[DFT-PBEsol] SrAu4P2 [R-3m]: energy of formation = -0.3 eV/atom
[r2SCAN+rVV10] TaNi6Ga [P-6m2]: energy of formation = -0.3 eV/atom
[optB88-vdW] Sr3YO [Pm-3m]: energy of formation = -0.9 eV/atom
[rSCAN] Cd3Al2GaSb3Te3 [Cm] (remark: doubtful: it includes the strain energy of another functional's geometry): energy of formation = -0.4 eV/atom